## VCo3Ni2 (space group C2/m)
GGA-PBEsol results
remark: doubtful
a-axis length: 7.790 angstrom
unit cell dimension b: 3.470 angstrom
lattice parameter c: 4.924 angstrom
volumetric mass density: 9.074 g/cm³
⟨d_NN⟩: 2.446 angstrom
∠(a, c) of the conventional cell: 108.4 °

## InTi8 (space group I4/mmm, No. 139)
r2SCAN meta-GGA results
a-axis length: 8.941 angstrom
lattice parameter c: 3.991 angstrom
volumetric mass density: 5.182 g/cm³
⟨d_NN⟩: 2.844 angstrom

## Ni4PdPtRu2 (space group Pmm2, No. 25), +1% biaxial strain in the (010) plane
r2SCAN meta-GGA results
a-axis length: 3.719 angstrom
unit cell dimension b: 3.699 angstrom
lattice parameter c: 7.328 angstrom
volumetric mass density: 12.16 g/cm³
⟨d_NN⟩: 2.553 angstrom
minimum distance from Ni to its nearest neighbors: 2.499 angstrom

## Pt3SnS3Se5 (space group Pm, No. 6), +1% biaxial strain in the (001) plane
r2SCAN+D3(BJ) results
a-axis length: 6.429 angstrom
unit cell dimension b: 3.718 angstrom
lattice parameter c: 10.89 angstrom
volumetric mass density: 7.620 g/cm³
⟨d_NN⟩: 2.469 angstrom
minimum distance from Pt to its nearest neighbors: 2.411 angstrom